r2SCAN+rVV10 run on trigonal Ca-Zn-Bi compound CaZn2Bi2 (space group P-3m1) finished: energy release (−ΔE) on reactive uptake of N2 = 0.93 eV per molecule
DFT-r2SCAN run on monoclinic gadolinium platinum germanide (GdPt2Ge2) (space group P21/c) finished: energy release (−ΔE) on reactive uptake of N2 = 1.40 eV per molecule, relative mass taken up as N2 in the first step = 2.0 %